DFT results

Formula  Space group  Functional  Remark  Bulk modulus K [GPa]
Mg₂SiSe₄  Fd3̄m, cubic  optB88-vdW  -  62
Ti₄C₂PSe  P6̄m2, hexagonal  MACE-MPA-0 (machine-learned potential)  -  175
KAgAsCl6  C2  PET-MAD-S 1.6 (machine-learned potential)  -  12
In₂TeS₅  P1, triclinic  PET-OMAD-S (machine-learned potential)  -  19
NiRu₃Co₄  C222, orthorhombic  PET-OMat-S (machine-learned potential)  -  176
GaAl4P2As3  Imm2  PET-MAD-S 1.6 (machine-learned potential)  -  71
K2SnGeBr6  R3  MACE-MPA-0+D3(BJ) (machine-learned potential)  -  20
Rb2TaCl3F  Immm  MACE-MPA-0 (machine-learned potential)  doubtful: it relaxed to a cell whose proportions differ from the given one's by over 8%  19
In₃YSb₂S₆  Cm, monoclinic  DFT-PBEsol  -  33
Cd₂ZnSeTe₂  I4̄m2, tetragonal  PET-MAD-S 1.6 (machine-learned potential)  -  44
Ti₂InZn  P4/mmm, tetragonal  PET-OMat-S (machine-learned potential)  -  98
Sn₂GeSi  R3m, rhombohedral  DFT (LDA)  -  60